DFT results

Calculations on triclinic C₁₀H₁₀ClCrNO₃ (No. 2) with r2SCAN+rVV10 yield a Cr quadrupolar coupling constant CQ (absolute value) of 25.4 MHz, a highest zero-field quadrupole resonance frequency of the Cr nuclei of 12.7 MHz, an EFG tensor eigenvalue Vzz for Cl of 15.2 ×10²¹ V/m², an EFG asymmetry (Cl) of 0.05, a Cl quadrupolar coupling constant CQ (absolute value) of 30.1 MHz and a highest zero-field quadrupole resonance frequency of the Cl nuclei of 15.0 MHz. Calculations on monoclinic C₁₃SbN₂H₁₁Br₂ (No. 8) with r2SCAN+rVV10 yield a Sb quadrupolar coupling constant CQ (absolute value) of 922 MHz, a highest zero-field quadrupole resonance frequency of the Sb nuclei of 277 MHz, an EFG tensor eigenvalue Vzz for Br of 20.3 ×10²¹ V/m², an EFG asymmetry (Br) of 0.19, a Br quadrupolar coupling constant CQ (absolute value) of 151 MHz and a highest zero-field quadrupole resonance frequency of the Br nuclei of 76.1 MHz. With r2SCAN+rVV10, we obtain for monoclinic BiLiPb₂Se₄ (No. 10) a Bi quadrupolar coupling constant CQ (absolute value) of 165 MHz and a highest zero-field quadrupole resonance frequency of the Bi nuclei of 27.4 MHz. With r²SCAN, we obtain for CaMg2Zn6 (P6/mmm) a Mg quadrupolar coupling constant CQ (absolute value) of 0.877 MHz, a highest zero-field quadrupole resonance frequency of the Mg nuclei of 0.263 MHz, an EFG tensor eigenvalue Vzz for Zn of 7.03 ×10²¹ V/m², an EFG asymmetry (Zn) of 0.64, a Zn quadrupolar coupling constant CQ (absolute value) of 20.7 MHz and a highest zero-field quadrupole resonance frequency of the Zn nuclei of 5.82 MHz. With r²SCAN, we obtain for orthorhombic Al₂Ga₈La₃Ni (No. 47) an Al quadrupolar coupling constant CQ (absolute value) of 10.9 MHz and a highest zero-field quadrupole resonance frequency of the Al nuclei of 3.18 MHz. With r²SCAN, we obtain for tetragonal CuMnTi₂ (No. 123) a Mn quadrupolar coupling constant CQ (absolute value) of 9.34 MHz, a highest zero-field quadrupole resonance frequency of the Mn nuclei of 2.80 MHz, an EFG tensor eigenvalue Vzz for Cu of 0.59 ×10²¹ V/m², an EFG asymmetry (Cu) of 0.00, a Cu quadrupolar coupling constant CQ (absolute value) of 3.15 MHz and a highest zero-field quadrupole resonance frequency of the Cu nuclei of 1.57 MHz. Calculations on orthorhombic B₆CaMn₂ (No. 71) with r²SCAN yield a Mn quadrupolar coupling constant CQ (absolute value) of 16.3 MHz and a highest zero-field quadrupole resonance frequency of the Mn nuclei of 4.46 MHz. Calculations on monoclinic CGe₂Mn₂Th₂ (No. 12) with r²SCAN yield a Mn quadrupolar coupling constant CQ (absolute value) of 40.3 MHz, a highest zero-field quadrupole resonance frequency of the Mn nuclei of 12.1 MHz, an EFG tensor eigenvalue Vzz for Ge of 10.1 ×10²¹ V/m², an EFG asymmetry (Ge) of 0.20, a Ge quadrupolar coupling constant CQ (absolute value) of 48.0 MHz and a highest zero-field quadrupole resonance frequency of the Ge nuclei of 7.97 MHz. Calculations on monoclinic GaRuY₄ (No. 15) with r²SCAN yield a Ga quadrupolar coupling constant CQ (absolute value) of 27.8 MHz and a highest zero-field quadrupole resonance frequency of the Ga nuclei of 13.9 MHz. Calculations on orthorhombic Cs₂KNpO₅ (No. 71) with r²SCAN yield a K quadrupolar coupling constant CQ (absolute value) of 3.92 MHz, a highest zero-field quadrupole resonance frequency of the K nuclei of 1.96 MHz, an EFG tensor eigenvalue Vzz for Np of -46.4 ×10²¹ V/m² and an EFG asymmetry (Np) of 0.11. Calculations on MoCoGa (I4mm) with r²SCAN yield a Co quadrupolar coupling constant CQ (absolute value) of 4.95 MHz, a highest zero-field quadrupole resonance frequency of the Co nuclei of 1.06 MHz, an EFG tensor eigenvalue Vzz for Ga of -4.25 ×10²¹ V/m², an EFG asymmetry (Ga) of 0.00, a Ga quadrupolar coupling constant CQ (absolute value) of 17.6 MHz and a highest zero-field quadrupole resonance frequency of the Ga nuclei of 8.78 MHz. With r²SCAN, we obtain for trigonal CuPtZn (No. 156) a Zn quadrupolar coupling constant CQ (absolute value) of 16.4 MHz and a highest zero-field quadrupole resonance frequency of the Zn nuclei of 4.93 MHz. With r²SCAN, we obtain for triclinic BiCaO₆SrY (No. 2) a Ca quadrupolar coupling constant CQ (absolute value) of 3.45 MHz and a highest zero-field quadrupole resonance frequency of the Ca nuclei of 0.735 MHz. Calculations on orthorhombic PScV (No. 62) with r²SCAN yield a V quadrupolar coupling constant CQ (absolute value) of 3.05 MHz, a highest zero-field quadrupole resonance frequency of the V nuclei of 0.637 MHz, an EFG tensor eigenvalue Vzz for P of -0.85 ×10²¹ V/m² and an EFG asymmetry (P) of 0.65. Calculations on cubic Gd₃O₁₂Sc₅ (No. 230) with r²SCAN yield an O quadrupolar coupling constant CQ (absolute value) of 1.07 MHz and a highest zero-field quadrupole resonance frequency of the O nuclei of 0.301 MHz. Calculations on MgCo4Al8 (I4/mmm) with r²SCAN yield a Co quadrupolar coupling constant CQ (absolute value) of 56.7 MHz and a highest zero-field quadrupole resonance frequency of the Co nuclei of 11.3 MHz. With r²SCAN, we obtain for ZrTi6Pb4 (R-3m) a Ti quadrupolar coupling constant CQ (absolute value) of 21.1 MHz and a highest zero-field quadrupole resonance frequency of the Ti nuclei of 4.52 MHz. Calculations on Cs2TaNiS4 (Fddd) with r2SCAN+rVV10 yield a Ni quadrupolar coupling constant CQ (absolute value) of 68.3 MHz, a highest zero-field quadrupole resonance frequency of the Ni nuclei of 34.3 MHz, an EFG tensor eigenvalue Vzz for Ta of -20.9 ×10²¹ V/m², an EFG asymmetry (Ta) of 0.74, a Ta quadrupolar coupling constant CQ (absolute value) of 1604 MHz and a highest zero-field quadrupole resonance frequency of the Ta nuclei of 324 MHz. With r²SCAN, we obtain for BaInSn (P-6m2) an In quadrupolar coupling constant CQ (absolute value) of 44.2 MHz, a highest zero-field quadrupole resonance frequency of the In nuclei of 7.37 MHz, an EFG tensor eigenvalue Vzz for Sn of -12.6 ×10²¹ V/m² and an EFG asymmetry (Sn) of 0.00. With r²SCAN, we obtain for orthorhombic CaCu₁₀Mg (No. 47) a Mg quadrupolar coupling constant CQ (absolute value) of 8.12 MHz and a highest zero-field quadrupole resonance frequency of the Mg nuclei of 2.44 MHz. With r2SCAN+U+rVV10, we obtain for monoclinic CuO₄S (No. 11) a S quadrupolar coupling constant CQ (absolute value) of 6.02 MHz and a highest zero-field quadrupole resonance frequency of the S nuclei of 3.02 MHz. With r²SCAN, we obtain for HfCoIn (P-62m) an In quadrupolar coupling constant CQ (absolute value) of 138 MHz and a highest zero-field quadrupole resonance frequency of the In nuclei of 22.8 MHz. Calculations on monoclinic AlLaS₃ (No. 14) with r²SCAN yield an Al quadrupolar coupling constant CQ (absolute value) of 2.40 MHz and a highest zero-field quadrupole resonance frequency of the Al nuclei of 0.699 MHz. Calculations on tetragonal AlGaMgS₄ (No. 82) with r²SCAN yield a Ga quadrupolar coupling constant CQ (absolute value) of 0.197 MHz, a highest zero-field quadrupole resonance frequency of the Ga nuclei of 0.098 MHz, an EFG tensor eigenvalue Vzz for Al of 0.166 ×10²¹ V/m², an EFG asymmetry (Al) of 0.00, an Al quadrupolar coupling constant CQ (absolute value) of 0.587 MHz and a highest zero-field quadrupole resonance frequency of the Al nuclei of 0.176 MHz. With r2SCAN+rVV10, we obtain for C9H8INO2S (P-1) a S quadrupolar coupling constant CQ (absolute value) of 28.1 MHz, a highest zero-field quadrupole resonance frequency of the S nuclei of 14.5 MHz, an EFG tensor eigenvalue Vzz for I of 127 ×10²¹ V/m², an EFG asymmetry (I) of 0.08, an I quadrupolar coupling constant CQ (absolute value) of 2108 MHz and a highest zero-field quadrupole resonance frequency of the I nuclei of 632 MHz. Calculations on orthorhombic CsLuMgSe₃ (No. 63) with r2SCAN+rVV10 yield a Lu quadrupolar coupling constant CQ (absolute value) of 817 MHz, a highest zero-field quadrupole resonance frequency of the Lu nuclei of 172 MHz, an EFG tensor eigenvalue Vzz for Mg of -1.20 ×10²¹ V/m², an EFG asymmetry (Mg) of 0.18, a Mg quadrupolar coupling constant CQ (absolute value) of 5.77 MHz and a highest zero-field quadrupole resonance frequency of the Mg nuclei of 1.72 MHz. With r2SCAN+rVV10, we obtain for LiMnP2S6 (C2) a Mn quadrupolar coupling constant CQ (absolute value) of 27.0 MHz, a highest zero-field quadrupole resonance frequency of the Mn nuclei of 8.02 MHz, an EFG tensor eigenvalue Vzz for P of 1.37 ×10²¹ V/m² and an EFG asymmetry (P) of 0.77. With r2SCAN+rVV10, we obtain for trigonal BiHfSbZr (No. 164) a Zr quadrupolar coupling constant CQ (absolute value) of 12.1 MHz, a highest zero-field quadrupole resonance frequency of the Zr nuclei of 3.63 MHz, an EFG tensor eigenvalue Vzz for Bi of -6.84 ×10²¹ V/m², an EFG asymmetry (Bi) of 0.00, a Bi quadrupolar coupling constant CQ (absolute value) of 69.8 MHz and a highest zero-field quadrupole resonance frequency of the Bi nuclei of 11.6 MHz. Calculations on triclinic F₆H₃O₄SSb (No. 2) with r2SCAN+rVV10 yield a S quadrupolar coupling constant CQ (absolute value) of 8.78 MHz and a highest zero-field quadrupole resonance frequency of the S nuclei of 4.50 MHz. Calculations on rhombohedral C₂CaO₆Rb₂ (No. 166) with r²SCAN yield a Ca quadrupolar coupling constant CQ (absolute value) of 1.19 MHz, a highest zero-field quadrupole resonance frequency of the Ca nuclei of 0.255 MHz, an EFG tensor eigenvalue Vzz for C of 3.06 ×10²¹ V/m², an EFG asymmetry (C) of 0.00, an EFG tensor eigenvalue Vzz for O of -12.5 ×10²¹ V/m² and an EFG asymmetry (O) of 0.99. Calculations on RbSbSeS (P-1) with r2SCAN+rVV10 yield a S quadrupolar coupling constant CQ (absolute value) of 21.1 MHz and a highest zero-field quadrupole resonance frequency of the S nuclei of 11.5 MHz. Calculations on TiO (P-6m2) with r2SCAN+U yield an O quadrupolar coupling constant CQ (absolute value) of 0.447 MHz and a highest zero-field quadrupole resonance frequency of the O nuclei of 0.134 MHz.